Computed values

LiEuH3 (Pm-3m)
functional: DFT-HSE06
largest atomic moment: 6.82 μB
magnetisation: 1.54 T
lead of parallel spins over the best other order: 7 meV per magnetic atom

Y5Ir3 (No. 193)
functional: DFT-r2SCAN
volume: 23 Å³ per atom

ThCoSb (F-43m)
functional: DFT-PBE
magnetic moment: 0.0 μB per atom

scheelite-type YCrO4
functional: PBE+U
density: 4.72 g/cm³

Tl2Ag3InTe4 (No. 11)
functional: r²SCAN+rVV10
formation energy: -0.3 eV per atom

Zr3Co4Sn (No. 141)
functional: DFT-r2SCAN
density: 8.11 g/cm³
energy above competing phases: 28 meV/atom
cohesive energy: 5.24 eV/atom
states at Fermi level: 0.25 per eV per atom

LaZnSb (No. 129)
functional: DFT-r2SCAN
formation energy: -0.7 eV per atom

V2InN (P63/mmc)
functional: DFT-r2SCAN
formation energy: -0.7 eV per atom